Calculated properties

clean (0001)-oriented α-Al<sub>2</sub>O<sub>3</sub> surface, surface Al atom (bonded to 5 O; 1.5 Å below the adsorbate-free surface's top heavy atom) beside intact adsorbed BCl3, adsorbed at an areal density of 0.73/nm²
functional: HSE06 ΔSCF on r2SCAN+rVV10 geometries
remark: its lab check passed, but had no case like this; at best metastable, as a reacted form is lower; a bond of the surface opens
Al 2p3/2 core-level shift with respect to the substrate line: 0.31 eV

bare NiAl(110), surface Al atom (bonded to 6 Ni and 4 Al, and to Cl of the adsorbate; level with the adsorbate-free surface's top heavy atom) beside adsorbed atomic Cl, coverage 1.08 per nm²
functional: PBEsol ΔSCF on r2SCAN+rVV10 geometries
remark: its lab check passed, but had no case like this
Al 2p3/2 core-level shift with respect to the substrate line: 0.44 eV

bare RuAl(110) surface, surface Al atom (bonded to 6 Ru and 4 Al, and to Ru of the adsorbate; 0.3 Å below the adsorbate-free surface's top heavy atom) beside intact adsorbed (benzene)(1,3-cyclohexadiene)ruthenium, adsorbed at an areal density of 1.00/nm²
functional: RPBE ΔSCF on r2SCAN+rVV10 geometries
remark: its lab check passed, but had no case like this; partly dissociated, with a bond stretched by over 18%; at best metastable, as a reacted form is lower
Al 2p3/2 core-level shift with respect to the substrate line: -0.14 eV

bare AlN(10-10) surface, surface Al atom (bonded to 3 N, and to O of the adsorbate; 0.1 Å above the adsorbate-free surface's top heavy atom) beside intact adsorbed acetylacetone (enol), adsorbed at an areal density of 1.08/nm²
functional: PBEsol ΔSCF on r2SCAN+rVV10 geometries
remark: its lab check passed, but had no case like this; at best metastable, as a reacted form is lower
Al 2p3/2 core-level shift with respect to the substrate line: 0.85 eV